Computed values

crystal, system, functional, remark, segregation energy from the film's middle (negative if favorable) [eV per Sr]
"freestanding ZrO₂ membrane with (111) faces and 6 cation layers, derived from the polar oIII polymorph (Pca2_1)", "P along c, 1 × (+OH⁻ positive face, +H⁺ negative face), 1 Sr-for-Zr substitution and 1 V_O per 46 Å² surface cell, dopants in the first cation layer at the P-tail face", PBEsol on r²SCAN+rVV10 geometries, the same calculation in r2SCAN+rVV10 missed its lab check; includes a lasting rearrangement of the host; the doped film is only metastable with the dopants in the middle, -2.256
a free-standing (-111) film of 6 cation layers cut from monoclinic (P21/c) Hf0.5Zr0.5O2, "Hf and Zr in alternate planes, with 2 H2O taken up on each face, doped with 1 Sr for Hf and 1 O vacancy per 44 Å² cell, dopants in the outermost cation layer at the face with the higher vacuum level before doping", one-shot HSE06 on r²SCAN+rVV10 orbitals and geometries, the same calculation in r2SCAN+rVV10 missed its lab check, -2.072